Simulation summary

When NaGeAs (P63mc) is calculated with PET-OMAD-S (machine-learned potential), the stiffness matrix element C44 is 15.80 GPa, the polycrystalline Poisson's ratio ν (Hill average) is 0.243, the longitudinal wave velocity of the polycrystalline aggregate is 3.950 km/s, the aggregate shear-wave velocity V_S is 2.300 km/s and the θ_D from the mean sound velocity is 266.1 K.